Calculated properties

compound	case	theory	remark	initial-state Zn 1s binding-energy shift (relative to its element's mean in the defect-free film) [eV]	initial-state Zn 1s binding-energy shift (relative to the same atom without the defect) [eV]
amorphous InGaZnO4 (cooled at 270 K/ps)	Zn atom (bonded to 4 O; 3.59 Å from the defect) at an O vacancy holding two H (charge +2; as one H on metal and a hydroxyl; the missing O was bonded to 2 In and 1 Ga; nearest metals Ga at 1.8 Å, In at 2.4 Å, Zn at 2.9 Å, In at 3.0 Å and In at 3.7 Å)	DFT-r2SCAN	not checked against measurements; a learned potential made the glass; without the cell's charged background, about 0.2 eV higher per unit of positive charge; with the core hole its sign may differ	-0.32	-0.13